Al2PAs [Pmc21], +1% uniaxial strain along [100]; DFT (r2SCAN); volume 21.8 A^3/atom
KAg₂VO₄ [I-42m]; SevenNet-l3i5 (machine-learned potential); min. optical phonon freq. at Γ (imag. as negative) -30.94 cm^-1
TaInF6 [Fm-3m]; r²SCANh; computed energy gap 4.89 eV
Mo4AsP7 [P3m1]; SCAN (remark: doubtful: it includes the strain energy of another functional's geometry); enthalpy of formation -0.46 eV/atom
NaTaO₂ [P6₃/mmc]; DFT (PBEsol); incompressibility 165 GPa
HfSnSe₄ [Cm]; HSE06+D3(BJ); computed energy gap 1.05 eV
ilmenite-type ZnSiO3 [R-3]; r²SCAN-L; computed energy gap 4.13 eV
NaCl-type magnesium selenide, (110) biaxial strain, ε = +1.5%; DFT (PBEsol); computed minimum direct energy gap 2.260 eV [observed: unstrained MgSe (zinc blende, F-43m): band gap = 4.05 eV (300 K)]